Calculated properties

crystal & symmetry & measured & method & result \\
\hline
ZrSe$_{2}$ (zirconium diselenide) & R-3m, #166 & ZrSe2 (P-3m1): density 5.47 g/cm³ & r2SCAN+rVV10 & cell parameter a 3.791 angstrom; unit-cell parameter c 19.05 angstrom; theoretical density 5.235 g/cc; average nearest-neighbor distance 2.692 angstrom \\
Pb$_{6}$S$_{5}$Se & C2/m, #12 & - & hybrid DFT (HSE06) & enthalpy of formation -0.57 eV atom⁻¹ \\